Simulation summary

hexagonal GaN, H–F defect pair (H_i–F_N); HSE06 hybrid DFT; E(+/3+) - E_VBM: 1.18 eV; E_CBM - E(+/3+): 2.02 eV
Co (space group Fm-3m), (110) surface, ending in Co over Co; r2SCAN meta-GGA; surface energy per unit area: 2.75 J/m2 [lab value: Co (Fm-3m): mean surface energy 2.282 J/m² (high temperature, near melting point)]
Bi2NiCoO6 (space group P21/c), (001) surface, ending in 2 O over NiCo; r2SCAN meta-GGA; WF: 5.90 eV
tetragonal CdSiN2 (space group No. 122), (101)-oriented surface, terminated by half a layer of N, with Cd beneath, from the bulk band edges; r2SCAN meta-GGA; ionization potential: 5.04 eV
rhombohedral Al3Gd (space group No. 166), (0001)-oriented surface, Gd-terminated, with 3 Al beneath; r2SCAN meta-GGA; WF: 3.81 eV
orthorhombic PdPS (space group No. 60), missing P atom (V_P), in the growth limit that most favours this defect; r2SCAN+rVV10 with HSE06 band edges (remark: further charges may be stable); formation energy (EF = Eg/2): 1.91 eV
orthorhombic Pt2PdMgO6 (space group No. 65), substitutional Li impurity at the Mg site (Li_Mg), assuming phase equilibrium with the bulk decomposition products; r2SCAN with HSE06 band edges; charge-state 0 formation energy (EF at the VB maximum): 1.66 eV; charge-state -1 formation energy (EF at the VB maximum): 1.77 eV
orthorhombic In4IrLa (space group No. 63), (010)-oriented surface, terminated by half a layer of In, with In beneath; r2SCAN meta-GGA; WF: 4.14 eV